Q: What does RPBE//rev-vdW-DF2 give for Hf(NH)F4 adsorbed on Hf/N-terminated HfN(100) (remark: the same calculation in rev-vdW-DF2 missed its lab check; the program warned about an electronic state)?
A: The formation energy (against Hf(s), HF(g), NH3(g) and H2(g)) is -10.30 eV.

Q: What does B2GP-PLYP-D3(BJ)//ωB97X-D3(BJ) give for the gas-phase dissociative ionization e⁻ + GeMe3(NC4H8) → GeMe3 + NC4H8⁺ (rearranged) + 2 e⁻ (ligand: pyrrolidino) (remark: not checked against measurements)?
A: The thermochemical threshold energy at 0 K is 8.47 eV.

Q: What does r²SCAN+rVV10 give for wurtzite GaN doped with 16.7% Yb on the cation sites (unstressed, one Ga$_{40}$Yb$_8$N$_{48}$ SQS, uniform polarity inversion across the flat-layer hexagonal state) (remark: 4f levels left out)?
A: The volume per cation site (at the transition state) is 23.64 Å³, the c/a ratio (at the transition state) is 1.378 and the calculated band gap (at the transition state) is 1.61 eV.

Task: estimate the HSE06 ΔSCF on r²SCAN+rVV10 geometries result for a C atom (in CH3Al; bonded to 3 H and Al) of the adsorbed product of the step O-H* + O-AlMe2* → (O)2AlMe* + CH4 (earlier: AlMe3 monomer binds at O-H and loses Me as CH4) on amorphous InGaZnO$_4$ bearing 6.9 OH groups per square nanometer (areal coverage of 0.86 per square nanometer) (remark: its lab check passed, but had no case like this; one small patch, and a learned potential made the glass; the surface is metastable, as it has a lower form; the product may have lower forms).
Answer: core-level C 1s binding energy (from the vacuum level of the adsorbate-free surface, calibrated to one measured line) 287.92 eV

Q: What does r²SCAN+rVV10 give for tetrakis(dimethylamido)molybdenum adsorbed on a full inhibitor layer of (dimethylamino)trimethylsilane (bound by SiMe3(NMe2) → SiC5H14N* + ½ H2; 2.0 per nm²) on bare Mo(110) (1.54 nm² cell)?
A: The shortest distance from the molecule's N to an inhibitor's H is 2.46 Å, the height of the precursor's Mo above the undisturbed layer's top heavy atom is 2.6 Å and the net Bader charge of the adsorbed molecule is 0.07 e.

Task: estimate the rev-vdW-DF2//r²SCAN+rVV10 result for the reaction 1/2 H2(g) → H(surface) on initially bare Si(111), with adatoms and rest atoms (2×2), after adsorbing 10.4 H per nm² (1.53 nm² cell) (remark: r2SCAN+rVV10 missed its lab check on metals; a rebuilt layer, which a real surface needn't reach).
Answer: mean reaction energy (from zero up to this coverage) -0.70 eV and mean reaction energy (from 7.8 per nm² up to this coverage) -0.34 eV

Q: What does RPBE//r²SCAN+rVV10 give for the etch step (*O)SiF3 + NH3(g) → *OH + SiF3(NH2)(g) (NH3 breaking the last Si-O back bond; once the site has reacted with 1 HF) on α-quartz SiO$_2$(0001) with a geminal silanol density of 9.7 nm⁻² (1.44 nm² surface cell) (remark: not checked against measurements)?
A: The adsorption energy before reaction (negative if bound) is -0.51 eV, the reaction energy (from the separated reactants to the separated products) is 0.02 eV, the reaction energy (from the separated reactants to the separated products, at the best site found) is -0.35 eV and the reaction energy (from the separated reactants to the adsorbed products, before desorption) is -0.21 eV.

Task: estimate the scalar-relativistic Hartree-Fock result for an isolated pair of neutral Ne and Pt atoms (lowest electronic state found, head-on collision, by centre-of-mass energy) (remark: not checked against measurements; lacks spin-orbit coupling, which matters here).
Answer: distance of closest approach (at 1 eV) 2.104 Å, distance of closest approach (at 3 eV) 1.796 Å, distance of closest approach (at 10 eV) 1.475 Å, distance of closest approach (at 30 eV) 1.233 Å and distance of closest approach (at 100 eV) 0.975 Å

Q: What does RPBE on rescaled rev-vdW-DF2 geometries give for a substitutional Ti atom in the top layer of Ru(10$\bar{1}$0) (remark: the same calculation in rev-vdW-DF2 missed its lab check on pure metals)?
A: The substitution energy (Ti taken from solid Ti, Ru returned to solid Ru) is -1.54 eV and the segregation energy (from the like site 4.6 Å deep, negative if this site is favored) is -0.49 eV.

Q: What does r²SCAN ΔSCF on r²SCAN+rVV10 geometries give for a Cl atom (bonded to Si; one of 2 alike) of intact adsorbed SiCl4 on (0001) face of beta-Si$_3$N$_4$ bearing 6.0 NH$_2$ and 6.0 NH species per square nanometre (areal coverage of 0.67 per square nanometer) (remark: its lab check passed, but had no case like this)?
A: The core-level Cl 2p3/2 binding energy (from the vacuum level of the adsorbate-free surface, calibrated to one measured line) is 203.61 eV.

Q: What does RPBE//r²SCAN+rVV10 give for the reaction H* + H* → H2(g) (recombinative desorption) at two neighbouring top atoms (Ga-H and Ga-H) on H-covered GaN(0001), strained by −1.5% in its plane (θ(H) = 3/4, in-plane cell area 1.02 nm²) (remark: r2SCAN+rVV10 missed its lab check on barriers)?
A: The activation barrier is 2.38 eV and the reverse barrier (from the adsorbed products) is 0.34 eV.

Q: What does CCSD(T)//ωB97X-D3(BJ) give for the reaction PbBr$_2$(g) + e⁻ → PbBr⁺(g) + Br(g) + 2e⁻ (remark: not checked against measurements)?
A: The thermochemical threshold energy at 0 K is 10.16 eV.

Q: What does LAK on r²SCAN geometries give for germanium-doped R3m InGaZnO$_4$ with a dopant concentration of 1.4×10²¹ cm⁻³ (11.1% of the gallium sites) (Ga and Zn on separate crystal planes, periodically arranged neutral dopants, cell fixed to the undoped r2SCAN one, spin-orbit interaction omitted) (remark: the same calculation in HSE06 missed its lab check)?
A: The optical effective mass along c (undoped host with as many electrons in rigid bands) is 0.518 m_e and the optical effective mass perpendicular to c (undoped host with as many electrons in rigid bands) is 0.444 m_e.

Q: What does rev-vdW-DF2 give for the reaction cyclo[C(CH2CH3)(Si)CHCHCHCH]* → (EtCp)* + Si* on Si-terminated IrSi(011) (axes b < a < c)?
A: The C-Si distance in the transition state (breaking bond) is 2.78 Å, the magnitude of the transition state's imaginary frequency (rigid slab) is 138 cm-1, the net Bader charge on the adsorbate in the transition state is -0.10 e and the zero-point correction to the forward barrier is -0.05 eV.

Q: What does PBEsol ΔSCF on r²SCAN+rVV10 geometries give for an F atom (in F4Mo; bonded to Mo; accepting an H bond from O; one of 4 alike) of the adsorbed product of the step O-H* + O-MoF5* → (O)2MoF4* + HF (earlier: MoF6 binds at O-H and loses F as HF) on hydroxylated α-Al$_2$O$_3$(0001) slab carrying 15.3 bridging OH groups per square nanometer of surface (areal coverage of 0.73 per square nanometer) (remark: not checked against measurements; the product may have lower forms)?
A: The core-level F 1s binding-energy shift (relative to F bonded to Mo in gaseous MoF6) is -4.86 eV.

Task: estimate the LAK with a full core hole on r²SCAN geometries result for a hydroxyl's O at interstitial H (charge +1) in amorphous In-Ga-Zn-O (In:Ga:Zn = 5:1:6) (remark: such values missed their lab check; a learned potential made the glass; some sites include a lasting rearrangement of the glass).
Answer: onset of the O K-edge absorption (where the cross-section reaches 0.25 Mb, with 1 eV broadening, calibrated to ZnO's measured peak, mean over 16 sites) 533.17 eV, onset of the O K-edge absorption (where the cross-section reaches 0.25 Mb, with 1 eV broadening, calibrated to ZnO's measured peak, lowest of 16 sites) 532.49 eV, onset of the O K-edge absorption (where the cross-section reaches 0.25 Mb, with 1 eV broadening, calibrated to ZnO's measured peak, highest of 16 sites) 533.66 eV, scatter (1σ) of the onset of the O K-edge absorption (over 16 sites) 0.37 eV, onset of the O K-edge absorption (where the cross-section reaches 0.25 Mb, with 1 eV broadening, calibrated to ZnO's measured peak, mean over the 8 sites where it's bonded to 2 In and 1 Zn) 533.08 eV and onset of the O K-edge absorption (where the cross-section reaches 0.25 Mb, with 1 eV broadening, calibrated to ZnO's measured peak, mean over the 5 sites where it's bonded to 1 In and 2 Zn) 533.26 eV